compound	space group	theory	result
ScAg3Au12	P4/mmm	r²SCAN	mean atoms-in-molecules (AIM) basin volume for Sc 10.1 Å³; mean atoms-in-molecules (AIM) basin volume for Ag 15.3 Å³; mean atoms-in-molecules (AIM) basin volume for Au 18.8 Å³
C13H15NO4Zn	P-1	r2SCAN+rVV10	mean atoms-in-molecules (AIM) basin volume for N 13.3 Å³; mean atoms-in-molecules (AIM) basin volume for H 6.1 Å³; mean atoms-in-molecules (AIM) basin volume for Zn 10.3 Å³; mean atoms-in-molecules (AIM) basin volume for C 9.3 Å³; mean atoms-in-molecules (AIM) basin volume for O 15.3 Å³
CaGa2Br4	C2/m	r2SCAN+rVV10	mean atoms-in-molecules (AIM) basin volume for Ca 13.8 Å³; mean atoms-in-molecules (AIM) basin volume for Ga 23.0 Å³; mean atoms-in-molecules (AIM) basin volume for Br 36.6 Å³
Cs<sub>2</sub>ZnI<sub>2</sub>Br<sub>2</sub>	Ama2	r2SCAN+rVV10	mean atoms-in-molecules (AIM) basin volume for Cs 40.2 Å³; mean atoms-in-molecules (AIM) basin volume for Zn 14.6 Å³; mean atoms-in-molecules (AIM) basin volume for I 56.4 Å³; mean atoms-in-molecules (AIM) basin volume for Br 40.9 Å³
La<sub>4</sub>Ir<sub>2</sub>Te	R-3m	r2SCAN+rVV10	mean atoms-in-molecules (AIM) basin volume for La 27.4 Å³; mean atoms-in-molecules (AIM) basin volume for Ir 34.3 Å³; mean atoms-in-molecules (AIM) basin volume for Te 41.2 Å³
Ti<sub>2</sub>NbNi<sub>2</sub>Zn<sub>2</sub>	R-3m	r²SCAN	mean atoms-in-molecules (AIM) basin volume for Ti 10.8 Å³; mean atoms-in-molecules (AIM) basin volume for Nb 16.1 Å³; mean atoms-in-molecules (AIM) basin volume for Ni 16.2 Å³; mean atoms-in-molecules (AIM) basin volume for Zn 15.7 Å³
Cu<sub>2</sub>NiO<sub>2</sub>	C2/c	r²SCAN	mean atoms-in-molecules (AIM) basin volume for Cu 13.8 Å³; mean atoms-in-molecules (AIM) basin volume for Ni 11.9 Å³; mean atoms-in-molecules (AIM) basin volume for O 11.2 Å³
C16H13N3O4S2	P-1	r2SCAN+rVV10	mean atoms-in-molecules (AIM) basin volume for C 10.1 Å³; mean atoms-in-molecules (AIM) basin volume for H 6.2 Å³; mean atoms-in-molecules (AIM) basin volume for O 19.3 Å³; mean atoms-in-molecules (AIM) basin volume for N 14.4 Å³; mean atoms-in-molecules (AIM) basin volume for S 5.9 Å³
C<sub>8</sub>H<sub>8</sub>N<sub>2</sub>S<sub>2</sub>	P2<sub>1</sub>/c	r2SCAN+rVV10	mean atoms-in-molecules (AIM) basin volume for C 10.1 Å³; mean atoms-in-molecules (AIM) basin volume for H 4.5 Å³; mean atoms-in-molecules (AIM) basin volume for N 16.7 Å³; mean atoms-in-molecules (AIM) basin volume for S 30.6 Å³
TiFe<sub>6</sub>Ge	P4/mmm	r²SCAN	mean atoms-in-molecules (AIM) basin volume for Ti 9.4 Å³; mean atoms-in-molecules (AIM) basin volume for Fe 12.4 Å³; mean atoms-in-molecules (AIM) basin volume for Ge 15.0 Å³
Li<sub>4</sub>CrPaO<sub>6</sub>	C2	r2SCAN+U	mean atoms-in-molecules (AIM) basin volume for Li 3.1 Å³; mean atoms-in-molecules (AIM) basin volume for Cr 7.7 Å³; mean atoms-in-molecules (AIM) basin volume for Pa 15.4 Å³; mean atoms-in-molecules (AIM) basin volume for O 14.6 Å³
KPuVO<sub>5</sub>	C2/c	r2SCAN+U	mean atoms-in-molecules (AIM) basin volume for K 19.8 Å³; mean atoms-in-molecules (AIM) basin volume for Pu 16.7 Å³; mean atoms-in-molecules (AIM) basin volume for V 7.7 Å³; mean atoms-in-molecules (AIM) basin volume for O 17.6 Å³